DFT results

Compound	Case	Functional	Remark	Result
amorphous SiO2 film surface with an areal OH density of 4.1/nm²	reaction O-[C3H9Si]* + AlHMe2 → O-AlHMe* + [C3H9Si]Me (AlHMe2 = hydridodimethylaluminium) at a full inhibitor layer of (dimethylamino)trimethylsilane (bound by SiMe3(NMe2) + H* → SiC3H9* + C2H7N; 2.8 per nm²), 1.45 nm² cell, gas at 10 Pa	transition-state theory on optB88-vdW//r2SCAN+rVV10	not checked against measurements; one patch of a glass that a learned potential made; the slab has a lower form; with estimated vibrations	log10 of the forward rate constant from the adsorbed state (s⁻¹) at 250 °C -0.2
amorphous MoO3 with 4.1 OH per nm² (a model of molybdenum's native oxide)	bis(cyclopentadienyl)ruthenium adsorbed, 1.46 nm² cell	HSE06-D3(BJ)//r2SCAN+rVV10	not checked against measurements; a structure isn't fully relaxed; an electron probably moves on adsorption; its electronic state is in doubt; one patch of a glass that a learned potential made; the adsorbed molecule is an ion	non-dissociative adsorption energy (negative if bound) -1.37 eV
bare Cu(111) surface	bis(ethylcyclopentadienyl)ruthenium adsorbed on a full inhibitor layer of imidazole (bound by imidazole → C3H3N2* + ½ H2; 6.1 per nm²), 1.48 nm² cell	transition-state theory on optB88-vdW//r2SCAN+rVV10	not checked against measurements; with estimated vibrations	activation energy of non-dissociative desorption at 250 °C (Arrhenius) 0.73 eV; log10(k_des/s⁻¹) for molecular desorption at 150 °C 9.5; log10(k_des/s⁻¹) for molecular desorption at 250 °C 11.2; log10(k_des/s⁻¹) for molecular desorption at 350 °C 12.3
bare TiN(100)	trimethylgallium adsorbed on a full inhibitor layer of butanethiol (bound by BuSH → C4H9S* + ½ H2; 5.6 per nm²), 1.78 nm² cell	transition-state theory on r2SCAN+rVV10	not checked against measurements; its electronic state is in doubt; the reference layer relaxed to a lower form; with estimated vibrations	log10(k_des/s⁻¹) for molecular desorption at 150 °C 12.9
wurtzite CoO(0001) with 5.7 bridging OH per nm² (a model of native cobalt oxide)	reaction C2H5O* + H2O → EtOH + OH* at a full inhibitor layer of ethanol (bound by EtOH + OH* → C2H5O* + H2O; 5.7 per nm²), 1.40 nm² cell, gas at 10 Pa	transition-state theory on r2SCAN+rVV10	this method missed its lab check on layers' densities and losses; includes a rearrangement of the surface; the loss may only thin the layer; the reference surface relaxed to a lower form	log10(net TOF / s⁻¹) at 150 °C, without competing reactions 2.6; log10(net TOF / s⁻¹) at 250 °C, without competing reactions 2.7; log10(net TOF / s⁻¹) at 350 °C, without competing reactions 2.5; log10(net TOF / s⁻¹) at 450 °C, without competing reactions 2.2
Mo(110), with half a layer of O in threefold hollows (2×1)	bis(ethylcyclopentadienyl)ruthenium adsorbed on a full inhibitor layer of (dimethylamino)trimethylsilane (bound by SiMe3(NMe2) → SiC3H9* + C2H6N*; 1.1 per nm²), 1.82 nm² cell	transition-state theory on r2SCAN+rVV10	not checked against measurements; with estimated vibrations	activation energy of non-dissociative desorption at 250 °C (Arrhenius) 0.81 eV; log₁₀ of the Arrhenius prefactor for desorption of the intact molecule, in s⁻¹, at 250 °C 18.2; log10(k_des/s⁻¹) for molecular desorption at 150 °C 8.6; log10(k_des/s⁻¹) for molecular desorption at 250 °C 10.4; log10(k_des/s⁻¹) for molecular desorption at 350 °C 11.7
W(110) surface covered by half a monolayer of oxygen on triply coordinated sites in a (2×1) pattern	HfCl4 adsorbed on a full inhibitor layer of (dimethylamino)trimethylsilane (bound by SiMe3(NMe2) → SiC3H9* + C2H6N*; 1.2 per nm²), 1.70 nm² cell	rev-vdW-DF2//r2SCAN+rVV10	not checked against measurements	non-dissociative adsorption energy (negative if bound) -1.40 eV
amorphous WO3 with 4.1 OH per nm² (a model of tungsten's native oxide), carrying the product of O-H* + Ru(C6H6)(chd) → O-Ru(C6H6)(chd·H)*	reaction Ru(C6H6)(chd·H)* + H2 → RuH(C6H6)* + chd·H2, 1.46 nm² cell, gas at 10 Pa	transition-state theory on r2SCAN+rVV10	not checked against measurements; a lower path may exist; one patch of a glass that a learned potential made; with estimated vibrations	log₁₀ of the Arrhenius prefactor for the surface reaction starting from the adsorbed state, in s⁻¹, at 250 °C 11.6; log10 of the forward rate constant from the adsorbed state (s⁻¹) at 250 °C 5.7
amorphous HfO2 film surface with an areal OH density of 6.7/nm²	reaction C4H7O2* + H2O → nPrCOOH + OH* at a full inhibitor layer of butanoic acid (bound by nPrCOOH + OH* → C4H7O2* + H2O; 5.0 per nm²), 1.19 nm² cell	optB88-vdW//r2SCAN+rVV10	r2SCAN+rVV10 missed its lab check on layers' densities and losses; one patch of a glass that a learned potential made	reaction energy to the fully separated products, referenced to the separated reactants 1.32 eV
Si(100)-(2×1), with one NH2 and one H on each dimer, and every NH2 on the same side of the row	reaction N-H* + Hf(NEtMe)4 → N-Hf(NEtMe)3* + HNEtMe (Hf(NEtMe)4 = tetrakis(ethylmethylamido)hafnium), 1.18 nm² cell, gas at 10 Pa	transition-state theory on HSE06-D3(BJ)//r2SCAN+rVV10	r2SCAN+rVV10 missed its lab check on sticking probabilities; crowded by its periodic images	Arrhenius Ea of the reaction from the adsorbed state at 250 °C 0.22 eV; log10 of the forward rate constant from the adsorbed state (s⁻¹) at 250 °C 10.0; log10 of the rate constant of the reverse reaction in s⁻¹ at 250 °C 8.6; log10 of the reaction probability at 250 °C -2.1
bare Ru(0001) surface	reaction RuO4 → RuO4* (between the inhibitors) at a full inhibitor layer of butanoic acid (bound by nPrCOOH → C4H7O2* + ½ H2; 6.3 per nm²), less one molecule per cell,, 1.57 nm² cell, gas at 10 Pa	transition-state theory on rev-vdW-DF2//r2SCAN+rVV10	not checked against measurements; from a constrained structure, not a true saddle; its electronic state is in doubt; the adsorbed precursor is ionized, so this holds only at about one per cell; the inhibitors move aside, over an unknown barrier; the top may be a constrained point on the way into the layer; with estimated vibrations	log10(net TOF / s⁻¹) at 150 °C, without competing reactions -1.1; log10(net TOF / s⁻¹) at 250 °C, without competing reactions -0.8; log10(net TOF / s⁻¹) at 350 °C, without competing reactions -0.6
rutile SnO2(110) bearing 4.7 on-top (terminal) OH and 4.7 bridging OH per square nanometre	reaction Ru(tmm)(CO)3 → Ru(tmm)(CO)2* + CO (Ru(tmm)(CO)3 = tricarbonyl(trimethylenemethane)ruthenium) at a full inhibitor layer of (dimethylamino)trimethylsilane (bound by SiMe3(NMe2) + H* → SiC3H9* + C2H7N; 2.3 per nm²), less one molecule per cell,, 1.29 nm² cell, gas at 10 Pa	transition-state theory on rev-vdW-DF2//r2SCAN+rVV10	not checked against measurements; sensitive to the slab's thickness; with estimated vibrations	activation energy from the local Arrhenius slope for gaseous product desorption at 250 °C 0.05 eV; log10(k_des/s⁻¹) of the gaseous product at 250 °C 12.7
amorphous RuO2 film on Ru(0001) bearing 3.8 OH/nm² (model of the native oxide on Ru)	reaction HfCl4 → HfCl3* + Cl* at a full inhibitor layer of pyridine (bound by pyridine → pyridine*; 1.9 per nm²), 1.57 nm² cell, gas at 10 Pa	transition-state theory on rev-vdW-DF2//r2SCAN+rVV10	not checked against measurements; an upper limit; its electronic state is in doubt; one patch of a glass that a learned potential made; the reference layer relaxed to a lower form; with estimated vibrations	log10 of the reaction probability at 250 °C 0.0
hydroxylated hexagonal La2O3(0001), with 10.0 OH per nm²	reaction O-H* + MoF6 → O-MoF5* + HF (with that O pulled off the surface in the product's settled form), 1.20 nm² cell	r2SCAN+rVV10	an unconfirmed saddle; the slab has a lower form; the surface has many forms, and lower ones may exist	QTAIM charge of the reacting O atom at the transition state -1.14 e; QTAIM charge of the reacting H atom at the transition state 0.62 e; QTAIM charge of the reacting Mo atom at the transition state 3.11 e; QTAIM charge of the reacting F atom at the transition state -0.79 e
amorphous Si3N4 with 4.3 NH2 and 4.3 NH per nm²	reaction [C6H5O]* + Ru(tmm)(CO)3 → [C6H5O]Ru(tmm)(CO)2* + CO (Ru(tmm)(CO)3 = tricarbonyl(trimethylenemethane)ruthenium) at a full inhibitor layer of phenol (bound by phenol → C6H5O* + H*; 1.7 per nm²), less one molecule per cell,, 1.16 nm² cell	rev-vdW-DF2//r2SCAN+rVV10	not checked against measurements; its edge-sharing tetrahedra may be unusually reactive; one patch of a glass that a learned potential made; the slab has a lower form	ΔE, separated reactants → adsorbed products 1.11 eV; reaction energy to the fully separated products, referenced to the separated reactants 1.37 eV
amorphous Al2O3 with 7.2 F per nm²	reaction F* + HfCl4 → Cl* + HfFCl3 at a full inhibitor layer of aniline (bound by aniline → aniline*; 0.9 per nm²), 1.11 nm² cell, gas at 10 Pa	transition-state theory on ωB97M-V//r2SCAN+rVV10	not checked against measurements; in the adsorbed product the ligand only bridges to the surface; one patch of a glass that a learned potential made; the slab has a lower form; with estimated vibrations	log10(net TOF / s⁻¹) at 150 °C, without competing reactions 1.5; log10(net TOF / s⁻¹) at 250 °C, without competing reactions 4.0; log10(net TOF / s⁻¹) at 350 °C, without competing reactions 4.0